Simulation summary

With DFT (r2SCAN), we obtain for an O atom (bonded to 2 In, 1 Ga and 1 Zn; 3.61 Å from the defect) at an O vacancy (charge 0; the missing O was bonded to 2 In and 2 Zn; nearest metals In at 1.6 Å, In at 1.9 Å, Zn at 2.4 Å, Zn at 3.1 Å and Ga at 3.6 Å) in InGaZnO4 (amorphous, low density, 5.53 g/cm³) (remark: not checked against measurements; a learned potential made the glass; with the core hole its sign may differ) an initial-state contribution to the O 1s binding energy shift from the average over O atoms in the defect-free film of 0.83 eV and an O 1s binding energy shift without final-state effects, relative to the same atom in the absence of the defect of -0.03 eV.